Relaxed structures from a DFT study of these cases:
- Pd in place of one Ti atom 0.4 Å below the Si/Ti-terminated TiSi(210) surface; axes b < c < a
- Pd in place of one Ti atom 0.8 Å below the Si/Ti-terminated TiSi(210) surface; axes b < c < a
- Pd in place of one Ti atom 3.1 Å below the Si/Ti-terminated TiSi(210) surface; axes b < c < a
- Pd in place of one Ti atom 5.1 Å below the Si/Ti-terminated TiSi(210) surface; axes b < c < a

They can include metastable forms, forms that only their symmetry keeps from distorting, and reference structures, such as a clean host or a free molecule. Many lattices were held, and may come from another functional. Learned potentials proposed many of the starting structures, and made any amorphous part.

A slab (1 Pd, 40 Si and 39 Ti atoms), relaxed in rev-vdW-DF2 with the first 24 atoms held:
80
Lattice="10.9641 0 0 -4.5495 8.8918 0 0 0 24" pbc="T T F"
Si 2.249 3.132 5.5
Si 7.063 4.437 5.5
Si -0.026 7.578 5.5
Si 4.788 8.883 5.5
Ti 0.701 1.08 5.642
Ti 4.493 4.382 5.642
Ti -1.574 5.526 5.642
Ti 2.218 8.828 5.642
Ti 3.853 1.25 6.136
Ti 8.75 2.393 6.136
Ti 1.578 5.696 6.136
Ti 6.475 6.839 6.136
Si 6.18 2.338 6.278
Si 0.03 3.644 6.278
Si 3.905 6.785 6.278
Si -2.245 8.089 6.278
Si -0.157 1.901 7.926
Si 4.657 3.206 7.926
Si -2.432 6.347 7.926
Si 2.382 7.652 7.926
Ti 2.087 3.151 8.068
Ti 6.984 4.295 8.068
Ti -0.188 7.597 8.068
Ti 4.709 8.741 8.068
Ti 1.444 0.03 8.572
Ti 6.355 1.153 8.577
Ti -0.828 4.478 8.582
Ti 4.078 5.599 8.58
Si 3.778 1.109 8.696
Si 8.594 2.41 8.702
Si 1.498 5.559 8.704
Si 6.317 6.853 8.702
Si 2.26 1.975 10.339
Si 8.409 0.679 10.368
Si 6.133 5.125 10.37
Si -0.01 6.425 10.374
Ti -0.312 1.921 10.494
Ti 4.581 3.071 10.494
Ti -2.587 6.365 10.497
Ti 2.311 7.515 10.494
Ti 7.756 3.247 10.982
Ti 1.687 4.377 10.983
Ti 5.472 7.686 10.98
Ti -0.595 8.837 10.977
Si 6.198 1.202 11.146
Si -3.166 8.771 11.136
Si -0.881 4.327 11.15
Si 3.921 5.642 11.153
Si -0.136 0.766 12.756
Si 3.757 3.883 12.771
Si -2.411 5.218 12.766
Si 1.478 8.338 12.762
Ti 2.175 1.849 12.889
Ti 8.247 0.72 12.962
Ti 5.974 5.164 12.969
Ti -0.088 6.29 12.98
Ti 5.35 2.025 13.442
Ti -0.718 3.154 13.446
Ti -2.996 7.618 13.443
Ti 3.055 6.45 13.462
Si 5.362 7.604 13.547
Si -0.708 8.811 13.547
Si 7.647 3.157 13.555
Si 1.542 4.351 13.554
Ti -0.191 0.635 15.26
Ti 3.637 3.942 15.278
Ti -2.434 5.116 15.277
Ti 1.382 8.379 15.275
Si 1.355 2.731 15.427
Si -0.915 7.176 15.449
Si 6.218 3.921 15.463
Si 3.942 8.378 15.456
Pd 2.925 0.825 15.558
Ti 7.891 1.909 15.707
Ti 0.707 5.28 15.716
Ti 5.643 6.368 15.696
Si 5.213 1.846 16.098
Si -0.877 3.18 16.117
Si 3.007 6.304 16.132
Si -3.165 7.624 16.114

A slab (1 Pd, 40 Si and 39 Ti atoms), relaxed in rev-vdW-DF2 with the first 24 atoms held:
80
Lattice="10.9641 0 0 -4.5495 8.8918 0 0 0 24" pbc="T T F"
Si 2.249 3.132 5.5
Si 7.063 4.437 5.5
Si -0.026 7.578 5.5
Si 4.788 8.883 5.5
Ti 0.701 1.08 5.642
Ti 4.493 4.382 5.642
Ti -1.574 5.526 5.642
Ti 2.218 8.828 5.642
Ti 3.853 1.25 6.136
Ti 8.75 2.393 6.136
Ti 1.578 5.696 6.136
Ti 6.475 6.839 6.136
Si 6.18 2.338 6.278
Si 0.03 3.644 6.278
Si 3.905 6.785 6.278
Si -2.245 8.089 6.278
Si -0.157 1.901 7.926
Si 4.657 3.206 7.926
Si -2.432 6.347 7.926
Si 2.382 7.652 7.926
Ti 2.087 3.151 8.068
Ti 6.984 4.295 8.068
Ti -0.188 7.597 8.068
Ti 4.709 8.741 8.068
Ti 1.44 0.027 8.577
Ti 6.349 1.152 8.572
Ti -0.833 4.475 8.577
Ti 4.077 5.597 8.569
Si 3.769 1.111 8.694
Si 8.592 2.407 8.699
Si 1.495 5.557 8.695
Si 6.316 6.851 8.7
Si 8.41 0.677 10.367
Si 2.263 1.974 10.365
Si 6.137 5.121 10.368
Si -0.011 6.421 10.369
Ti -0.311 1.925 10.497
Ti 4.584 3.068 10.485
Ti -2.585 6.366 10.493
Ti 2.315 7.504 10.498
Ti 7.751 3.242 10.976
Ti 1.682 4.383 10.968
Ti 5.471 7.684 10.98
Ti -0.599 8.832 10.97
Si 6.195 1.199 11.135
Si -0.889 4.325 11.145
Si 3.925 5.631 11.147
Si -3.167 8.766 11.141
Si 1.459 8.331 12.74
Si -0.146 0.768 12.757
Si 3.75 3.884 12.76
Si -2.42 5.221 12.768
Ti 2.193 1.812 12.947
Ti 8.226 0.717 12.965
Ti 5.966 5.171 12.958
Ti -0.089 6.273 12.962
Ti 5.342 1.982 13.44
Ti -0.731 3.166 13.446
Ti 3.053 6.471 13.431
Ti -3.024 7.606 13.449
Si 7.626 3.16 13.545
Si 1.52 4.369 13.522
Si 5.353 7.596 13.545
Si -0.744 8.791 13.543
Pd 3.644 3.933 15.196
Ti 1.33 8.344 15.243
Ti -0.202 0.631 15.264
Ti -2.453 5.075 15.284
Si 1.314 2.761 15.388
Si 6.193 3.908 15.406
Si 3.915 8.386 15.439
Si -0.961 7.174 15.458
Ti 2.951 0.831 15.684
Ti 7.855 1.922 15.707
Ti 0.688 5.3 15.69
Ti 5.62 6.39 15.706
Si 5.284 1.813 16.109
Si -0.915 3.184 16.109
Si 3.022 6.29 16.117
Si -3.192 7.658 16.139

A slab (1 Pd, 40 Si and 39 Ti atoms), relaxed in rev-vdW-DF2 with the first 24 atoms held:
80
Lattice="10.9641 0 0 -4.5495 8.8918 0 0 0 24" pbc="T T F"
Si 2.249 3.132 5.5
Si 7.063 4.437 5.5
Si -0.026 7.578 5.5
Si 4.788 8.883 5.5
Ti 0.701 1.08 5.642
Ti 4.493 4.382 5.642
Ti -1.574 5.526 5.642
Ti 2.218 8.828 5.642
Ti 3.853 1.25 6.136
Ti 8.75 2.393 6.136
Ti 1.578 5.696 6.136
Ti 6.475 6.839 6.136
Si 6.18 2.338 6.278
Si 0.03 3.644 6.278
Si 3.905 6.785 6.278
Si -2.245 8.089 6.278
Si -0.157 1.901 7.926
Si 4.657 3.206 7.926
Si -2.432 6.347 7.926
Si 2.382 7.652 7.926
Ti 2.087 3.151 8.068
Ti 6.984 4.295 8.068
Ti -0.188 7.597 8.068
Ti 4.709 8.741 8.068
Ti 1.443 0.031 8.579
Ti 6.355 1.146 8.571
Ti -0.836 4.471 8.582
Ti 4.076 5.597 8.577
Si 3.77 1.112 8.691
Si 8.596 2.398 8.701
Si 1.492 5.558 8.695
Si 6.316 6.857 8.701
Si 8.429 0.708 10.426
Si 2.276 1.975 10.37
Si 6.132 5.125 10.369
Si -0.016 6.418 10.369
Ti -0.283 1.938 10.467
Ti 4.577 3.073 10.484
Ti -2.59 6.369 10.503
Ti 2.307 7.505 10.476
Ti 7.748 3.251 10.979
Ti 1.687 4.388 10.975
Ti 5.483 7.69 10.98
Ti -0.573 8.833 10.966
Si 6.183 1.22 11.126
Si -0.887 4.317 11.149
Si 3.916 5.654 11.149
Si -3.156 8.785 11.147
Si -0.192 0.781 12.735
Si 3.754 3.878 12.754
Si -2.422 5.223 12.773
Si 1.488 8.339 12.756
Ti 2.197 1.812 12.963
Ti 5.973 5.159 12.971
Ti -0.081 6.252 12.967
Pd 8.215 0.646 13.174
Ti 5.347 2.005 13.456
Ti -0.722 3.178 13.463
Ti 3.059 6.434 13.457
Ti -3.033 7.621 13.451
Si -0.725 8.785 13.537
Si 7.64 3.162 13.572
Si 1.553 4.341 13.552
Si 5.359 7.598 13.551
Ti -0.179 0.647 15.281
Ti 3.625 3.927 15.268
Ti -2.461 5.083 15.279
Ti 1.342 8.367 15.272
Si -0.944 7.178 15.435
Si 1.338 2.737 15.46
Si 6.203 3.934 15.482
Si 3.934 8.378 15.602
Ti 2.972 0.833 15.679
Ti 7.875 1.936 15.742
Ti 0.683 5.278 15.696
Ti 5.612 6.381 15.669
Si 5.269 1.842 16.123
Si -0.914 3.189 16.126
Si 2.983 6.282 16.123
Si -3.182 7.646 16.114

A slab (1 Pd, 40 Si and 39 Ti atoms), relaxed in rev-vdW-DF2 with the first 24 atoms held:
80
Lattice="10.9641 0 0 -4.5495 8.8918 0 0 0 24" pbc="T T F"
Si 2.249 3.132 5.5
Si 7.063 4.437 5.5
Si -0.026 7.578 5.5
Si 4.788 8.883 5.5
Ti 0.701 1.08 5.642
Ti 4.493 4.382 5.642
Ti -1.574 5.526 5.642
Ti 2.218 8.828 5.642
Ti 3.853 1.25 6.136
Ti 8.75 2.393 6.136
Ti 1.578 5.696 6.136
Ti 6.475 6.839 6.136
Si 6.18 2.338 6.278
Si 0.03 3.644 6.278
Si 3.905 6.785 6.278
Si -2.245 8.089 6.278
Si -0.157 1.901 7.926
Si 4.657 3.206 7.926
Si -2.432 6.347 7.926
Si 2.382 7.652 7.926
Ti 2.087 3.151 8.068
Ti 6.984 4.295 8.068
Ti -0.188 7.597 8.068
Ti 4.709 8.741 8.068
Ti 1.464 0.044 8.563
Ti 6.36 1.153 8.578
Ti -0.84 4.472 8.582
Ti 4.059 5.584 8.564
Si 3.783 1.118 8.701
Si 8.591 2.403 8.704
Si 1.484 5.555 8.693
Si 6.337 6.867 8.723
Si 8.408 0.676 10.369
Si 2.275 1.97 10.369
Si 6.149 5.104 10.366
Si -0.021 6.421 10.367
Ti -0.305 1.937 10.495
Ti 4.593 3.083 10.493
Ti -2.585 6.365 10.491
Ti 2.286 7.505 10.487
Ti 7.755 3.234 10.975
Ti 1.678 4.375 10.976
Pd 5.439 7.711 10.979
Ti -0.574 8.835 10.973
Si 6.204 1.2 11.145
Si -3.178 8.78 11.135
Si -0.889 4.325 11.151
Si 3.93 5.653 11.16
Si -0.138 0.814 12.778
Si 3.74 3.876 12.76
Si -2.419 5.224 12.763
Si 1.488 8.313 12.763
Ti 8.232 0.724 12.979
Ti 2.195 1.799 12.977
Ti 5.954 5.147 12.971
Ti -0.08 6.26 12.965
Ti 5.343 2.001 13.436
Ti -0.738 3.171 13.45
Si 7.636 3.159 13.549
Si 1.544 4.336 13.549
Ti 3.056 6.434 13.465
Ti -2.994 7.595 13.458
Si 5.333 7.618 13.539
Si -0.718 8.785 13.542
Ti -0.19 0.629 15.265
Ti 3.617 3.912 15.272
Ti -2.463 5.083 15.272
Ti 1.341 8.358 15.272
Si 1.33 2.728 15.461
Si 6.202 3.915 15.452
Si -0.94 7.169 15.454
Si 3.926 8.361 15.459
Ti 2.964 0.822 15.683
Ti 7.897 1.9 15.684
Ti 0.692 5.267 15.704
Ti 5.619 6.347 15.669
Si 5.264 1.831 16.107
Si -0.912 3.185 16.116
Si 2.991 6.274 16.124
Si -3.187 7.63 16.109
